compound & symmetry & system & functional & remark & result & experimental value \\
\hline
C1 Hf2 N2 V1 & Immm & under biaxial strain of +2.4% in the (001) plane, other dimensions fixed & DFT (PBE) & doubtful & calculated VBM–CBM gap 0.00 eV & - \\
MnP-type NiSi & - & +2% biaxial strain parallel to (001) & PET-OMat-S (machine-learned potential) & - & minimum optical phonon frequency ω$_{min}$ at the Γ point (imaginary modes negative) 150.3 1/cm & - \\
Al1 Ba2 Se6 Ta1 & P4/mmm & - & PET-OMat-S (machine-learned potential) & without LO-TO splitting & highest-frequency Γ mode without LO–TO splitting 211 1/cm & - \\
Al1 As1 O4 & I$\bar{4}$ & - & PBE+D3 & doubtful: it includes the strain energy of another functional's geometry & E$_f$ -1.93 eV/atom & Al1 As1 O4 (P3121): formation enthalpy -1431.1 kJ/mol (298.15 K) \\
Mg1 O3 Ti1 & P4mm & at 15 gigapascals & HSEsol & - & calculated smallest direct gap 4.822 eV & Mg1 O3 Ti1 (geikielite, R-3) at ambient pressure: band gap 3.7 eV \\
Mo1 Nb1 S8 W2 & P3m1 & -1% biaxial strain parallel to (0001) & GFN1-xTB (tight binding) & - & near-Fermi-level density of states (DOS, window half-width ≈ 0.4 eV) 0.258 states/eV per atom; strain energy 2.076 meV per atom; avg. in-plane stress (+ = tension) -2.099 GPa & - \\
Ba2 O6 Sn1 Ti1 & P4/mmm & - & DFT (PBE) & doubtful & directional harmonic mean hole mass ⟨1/m$_h$*⟩⁻¹ 1.218 m_0 & - \\
Fe1 Ga2 Te4 & P$\bar{4}$2m & at 1.5 gigapascals & r2SCAN+rVV10 & - & largest atomic spin magnetic moment 3.285 μ_B & - \\